LDA gives MnFePtCo (Imm2) a magnetic moment per atom of 0.00 Bohr magnetons per atom.